Formula; Symmetry; System; Theory; Remark; Result
Ca5Si2N6; C2/m; interstitial H; the study of a defect in DD-RSH-CAM (on r2SCAN+rVV10's structures); -; "E_A − E_VBM of the defect (DD-RSH-CAM) 2.59 eV; depth of the deepest CTL from the closest band edge (DD-RSH-CAM functional) 1.82 eV; interstitial H donor level below the CBM (DD-RSH-CAM) 1.82 eV"
Cs2PbO2; P-1; Ag on Pb's site; the study of a defect in DD-RSH-CAM (with r2SCAN+rVV10's lattice and size correction); -; "E_A − E_VBM of the defect (DD-RSH-CAM) 1.33 eV; depth of the deepest CTL from the closest band edge (DD-RSH-CAM functional) 1.33 eV"
Ag2GeHgS3Te; Cm; antisite silver on the germanium sublattice; the study of a defect in DD-RSH-CAM (with r2SCAN+rVV10's lattice and size correction); -; "E_A − E_VBM of the defect (DD-RSH-CAM) 0.32 eV; depth of the deepest CTL from the closest band edge (DD-RSH-CAM functional) 0.32 eV"
Ag2HgSeSiTe3; Cm; antisite mercury on the silicon sublattice; the study of a defect in DD-RSH-CAM (with r2SCAN+rVV10's lattice and size correction); -; "E_A − E_VBM of the defect (DD-RSH-CAM) 0.13 eV; depth of the deepest CTL from the closest band edge (DD-RSH-CAM functional) 0.45 eV"
GeP4SnZn2; I-4; antisite zinc on the germanium sublattice; the study of a defect in DD-RSH-CAM (with r2SCAN's lattice and size correction); -; "E_A − E_VBM of the defect (DD-RSH-CAM) 0.37 eV; depth of the deepest CTL from the closest band edge (DD-RSH-CAM functional) 0.65 eV"
S3Sb16Se21; P-1; hydrogen interstitial; the study of a defect in DD-RSH-CAM (on r2SCAN+rVV10's structures); -; "E_A − E_VBM of the defect (DD-RSH-CAM) 1.01 eV; depth of the deepest CTL from the closest band edge (DD-RSH-CAM functional) 0.42 eV; interstitial H donor level below the CBM (DD-RSH-CAM) 0.42 eV"
HgRh2S4; Fd-3m; S vacancy; the study of a defect in DD-RSH-CAM (in r2SCAN's lattice); -; "E_A − E_VBM of the defect (DD-RSH-CAM) 1.39 eV; depth of the deepest CTL from the closest band edge (DD-RSH-CAM functional) 0.37 eV; E_C − E_D of the anion vacancy (DD-RSH-CAM) 1.50 eV"
Ge7SnTe8; R3m; tin vacancy; a hydrogen-like model (on r2SCAN+rVV10's band mass); a hydrogen-like estimate; "E_A − E_VBM of the defect (DD-RSH-CAM) 0.00 eV; depth of the deepest CTL from the closest band edge (DD-RSH-CAM functional) 0.00 eV"
CuAu-ordered AsGa2P; P-4m2; oxygen interstitial; the study of a defect in DD-RSH-CAM (in r2SCAN's lattice); -; "E_A − E_VBM of the defect (DD-RSH-CAM) 1.68 eV; depth of the deepest CTL from the closest band edge (DD-RSH-CAM functional) 0.23 eV"
(NO2)2(S3O10); Cc; interstitial H; the study of a defect in DD-RSH-CAM (with r2SCAN+rVV10's lattice and size correction); -; "E_A − E_VBM of the defect (DD-RSH-CAM) 4.34 eV; depth of the deepest CTL from the closest band edge (DD-RSH-CAM functional) 3.62 eV; interstitial H donor level below the CBM (DD-RSH-CAM) 4.26 eV; DD-RSH-CAM defect formation energy of the +1 hydrogen interstitial at the valence band edge (relative to gaseous H2) -3.89 eV"